First-principles data

compound & system & theory & remark & bulk-referenced out-of-plane strain between cation planes 7 and 8 (labeled from the face with positive bound polarization charge) [%] \\
\hline
free-standing (001) slab of polar orthorhombic (Pca21) ZrO2 with 8 cation layers & polar axis c, with 1 × (OH⁻ added on the positive face and H⁺ added on the negative face) per 27 Å² cell & r²SCAN+rVV10 & not checked against measurements & -1.3 \\
free-standing (011) slab of polar orthorhombic (Pca21) Hf0.5Zr0.5O2 with 8 cation layers & polar axis c, Hf and Zr in alternate planes, with 1 × (NH2⁻ added on the positive face and H⁺ added on the negative face) per 37 Å² cell & r²SCAN+rVV10 & not checked against measurements & -9.5 \\